transition-state theory on rev-vdW-DF2//r2SCAN+rVV10 gives the reaction [C4H9S]* + MoO2Cl2 → Cl* + [C4H9S]MoO2Cl at a full inhibitor layer of butanethiol (bound by BuSH + OH* → C4H9S* + H2O; 4.1 per nm²) on amorphous WO3 with 4.1 OH per nm² (a model of tungsten's native oxide) (1.46 nm² cell, gas at 10 Pa) (remark: not checked against measurements; from a constrained structure, not a true saddle; one patch of a glass that a learned potential made; with estimated vibrations) a Arrhenius activation energy of the reaction from the adsorbed state (400 °C) of 1.62 eV, a log10 of the rate constant of the reaction from the adsorbed state in s⁻¹ (400 °C) of 1.1, a log10 of the reverse rate constant in s⁻¹ (400 °C) of 2.9 and a log10 of the reaction probability per collision (400 °C) of -12.5. transition-state theory on optB88-vdW//r2SCAN+rVV10 predicts that the reaction O-H* + WCl5 → O-WCl4* + HCl at a full inhibitor layer of (dimethylamino)trimethylsilane (bound by SiMe3(NMe2) + H* → SiC3H9* + C2H7N; 2.7 per nm²) on non-crystalline Al2O3 with 7.2 surface OH groups per square nanometer (1.11 nm² periodic slab, gas held at 10 Pa) (remark: not checked against measurements; from a constrained structure, not a true saddle; one patch of a glass that a learned potential made; the slab has a lower form; with estimated vibrations) has a Arrhenius activation energy of the reaction from the adsorbed state (400 °C) of 1.46 eV, a log10 of the rate constant of the reaction from the adsorbed state in s⁻¹ (400 °C) of 1.5, a log10 of the reverse rate constant in s⁻¹ (400 °C) of 8.8 and a log10 of the reaction probability per collision (400 °C) of -9.6. transition-state theory on r2SCAN+rVV10 gives the reaction Mo(NMe2)4 → C8H23MoN4* + H* (by C-H scission; Mo(NMe2)4 = tetrakis(dimethylamido)molybdenum) at a full inhibitor layer of acetic acid (bound by AcOH → C2H3O2* + ½ H2; 7.4 per nm²), less one molecule per cell, on clean tungsten (110) surface (1.48 nm² periodic slab, gas held at 10 Pa) (remark: not checked against measurements; an unconfirmed saddle; the inhibitors move aside, over an unknown barrier; with estimated vibrations) a Arrhenius activation energy of the reaction from the adsorbed state (250 °C) of 2.10 eV, a log10 of the prefactor of the reaction from the adsorbed state in s⁻¹ (250 °C) of 8.6, a log10 of the rate constant of the reaction from the adsorbed state in s⁻¹ (250 °C) of -11.6 and a log10 of the reaction probability per collision (250 °C) of -26.8. transition-state theory on HSE06-D3(BJ)//r2SCAN+rVV10 gives the reaction N-H* + Ta(NMe2)5 → N-Ta(NMe2)4* + HNMe2 (Ta(NMe2)5 = pentakis(dimethylamido)tantalum) on amorphous Si3N4 with 4.3×10¹⁴ cm⁻² NH2 and 4.3×10¹⁴ cm⁻² NH (1.16 nm² periodic slab, gas held at 10 Pa) (remark: r2SCAN+rVV10 missed its lab check on sticking probabilities; its edge-sharing tetrahedra may be unusually reactive; one patch of a glass that a learned potential made; the slab has a lower form) a Arrhenius activation energy of the reaction from the adsorbed state (250 °C) of 0.56 eV, a log10 of the rate constant of the reaction from the adsorbed state in s⁻¹ (250 °C) of 6.3, a log10 of the reverse rate constant in s⁻¹ (250 °C) of 7.2 and a log10 of the reaction probability per collision (250 °C) of -2.6. transition-state theory on optB88-vdW//r2SCAN+rVV10 predicts that the reaction SiMe(NMe2)3 → C7H20N3Si* + H* (by C-H scission; SiMe(NMe2)3 = tris(dimethylamino)(methyl)silane) on clean copper (111) surface (0.88 nm² periodic slab, gas held at 10 Pa) (remark: r2SCAN+rVV10 missed its lab check on sticking probabilities) has a Arrhenius activation energy of the reaction from the adsorbed state (250 °C) of 0.66 eV, a log10 of the rate constant of the reaction from the adsorbed state in s⁻¹ (250 °C) of 8.3, a log10 of the reverse rate constant in s⁻¹ (250 °C) of 9.4 and a log10 of the reaction probability per collision (250 °C) of -5.3. transition-state theory on rev-vdW-DF2//r2SCAN+rVV10 gives the reaction O-H* + Ru(tmm)(CO)3 → O-Ru(CO)3(tmm·H)* (Ru(tmm)(CO)3 = tricarbonyl(trimethylenemethane)ruthenium) at a full inhibitor layer of pivalic acid (bound by tBuCOOH + OH* → C5H9O2* + H2O; 0.7 per nm²) on methylated amorphous SiO2 with 2.8 Si-CH3/nm² and 1.4 OH/nm² (model of SiOCH) (1.45 nm² periodic slab, gas held at 10 Pa) (remark: not checked against measurements; one patch of a glass that a learned potential made; the slab may have a lower form; with estimated vibrations) a Arrhenius activation energy of the reaction from the adsorbed state (250 °C) of 1.42 eV, a log10 of the rate constant of the reaction from the adsorbed state in s⁻¹ (250 °C) of -0.6, a log10 of the reverse rate constant in s⁻¹ (250 °C) of 4.4 and a log10 of the forward rate per site in s⁻¹, ignoring the reverse reaction (250 °C) of -10.3. transition-state theory on r2SCAN+rVV10 gives the reaction BuSH → C4H9S* + H* (BuSH = butanethiol) on clean molybdenum (110) surface (1.12 nm² periodic slab, gas held at 10 Pa) (remark: this method missed its lab check on sticking probabilities; with estimated vibrations) a Arrhenius activation energy of the reaction from the adsorbed state (250 °C) of 0.13 eV, a log10 of the prefactor of the reaction from the adsorbed state in s⁻¹ (250 °C) of 12.3, a log10 of the rate constant of the reaction from the adsorbed state in s⁻¹ (250 °C) of 11.1, a log10 of the reverse rate constant in s⁻¹ (250 °C) of -5.9 and a log10 of the reaction probability per collision (250 °C) of 0.0. transition-state theory on r2SCAN+rVV10 gives the reaction OH* + BuSH → SBu* + H2O (BuSH = butanethiol) on disordered RuO2 layer on Ru(0001), with 3.8 OH per nm² (a model of ruthenium's native oxide) (1.57 nm² cell, gas at 10 Pa) (remark: this method missed its lab check on sticking probabilities; one patch of a glass that a learned potential made) a Arrhenius activation energy of the reaction from the adsorbed state (250 °C) of 0.89 eV, a log10 of the prefactor of the reaction from the adsorbed state in s⁻¹ (250 °C) of 12.9, a log10 of the rate constant of the reaction from the adsorbed state in s⁻¹ (250 °C) of 4.3, a log10 of the reverse rate constant in s⁻¹ (250 °C) of 1.3 and a log10 of the reaction probability per collision (250 °C) of 0.0. transition-state theory on rev-vdW-DF2//r2SCAN+rVV10 gives the reaction Ru(tmm)(CO)3 → Ru(CO)3* + tmm* (Ru(tmm)(CO)3 = tricarbonyl(trimethylenemethane)ruthenium) at a full inhibitor layer of pyridine (bound by pyridine → C5H4N* + H*; 3.8 per nm²), less one molecule per cell, on pristine C54-TiSi2(001) (1.57 nm² periodic slab, gas held at 10 Pa) (remark: not checked against measurements; an upper limit; from a constrained structure, not a true saddle; the inhibitors move aside, over an unknown barrier; the slab has a lower form; the true top may be higher; with estimated vibrations) a Arrhenius activation energy of the reaction from the adsorbed state (250 °C) of 1.64 eV, a log10 of the rate constant of the reaction from the adsorbed state in s⁻¹ (250 °C) of -4.3 and a log10 of the reaction probability per collision (250 °C) of -17.5. transition-state theory on optB88-vdW//r2SCAN+rVV10 predicts that the reaction [C6H13S]* + HfCp(NMe2)3 → NMe2* + [C6H13S]Hf(C5H5)(NMe2)2 (HfCp(NMe2)3 = (cyclopentadienyl)tris(dimethylamido)hafnium) at a full inhibitor layer of hexanethiol (bound by HexSH + OH* → C6H13S* + H2O; 4.2 per nm²) on non-crystalline HfO2 with 6.7 surface OH groups per square nanometer (1.19 nm² periodic slab, gas held at 10 Pa) (remark: not checked against measurements; a higher saddle may lie on the way; from a constrained structure, not a true saddle; one patch of a glass that a learned potential made; with estimated vibrations) has a Arrhenius activation energy of the reaction from the adsorbed state (250 °C) of 2.82 eV, a log10 of the rate constant of the reaction from the adsorbed state in s⁻¹ (250 °C) of -19.0 and a log10 of the reaction probability per collision (250 °C) of -29.9. transition-state theory on rev-vdW-DF2//r2SCAN+rVV10 gives the reaction Ru(EtCp)2 → C14H17Ru* + H* (by C-H scission; Ru(EtCp)2 = bis(ethylcyclopentadienyl)ruthenium) at a full inhibitor layer of trimethoxy(propyl)silane (bound by Si(nPr)(OMe)3 → SiC6H15O3* + ½ H2; 1.9 per nm²), less one molecule per cell, on clean ruthenium (0001) surface (1.57 nm² periodic slab, gas held at 10 Pa) (remark: not checked against measurements; with estimated vibrations) a Arrhenius activation energy of the reaction from the adsorbed state (250 °C) of 0.04 eV, a log10 of the rate constant of the reaction from the adsorbed state in s⁻¹ (250 °C) of 12.7, a log10 of the reverse rate constant in s⁻¹ (250 °C) of 7.0 and a log10 of the reaction probability per collision (250 °C) of 0.0. transition-state theory on optB88-vdW//r2SCAN+rVV10 predicts that the reaction aniline → NHPh* + H* (by N-H scission) on amorphous InGaZnO4 with 6.9 OH per nm² (1.16 nm² cell, gas at 10 Pa) (remark: r2SCAN+rVV10 missed its lab check on sticking probabilities; one patch of a glass that a learned potential made; the slab has a lower form; with estimated vibrations) has a Arrhenius activation energy of the reaction from the adsorbed state (250 °C) of 0.41 eV, a log10 of the rate constant of the reaction from the adsorbed state in s⁻¹ (250 °C) of 9.4, a log10 of the reverse rate constant in s⁻¹ (250 °C) of 7.1 and a log10 of the forward rate per site in s⁻¹, ignoring the reverse reaction (250 °C) of 4.3.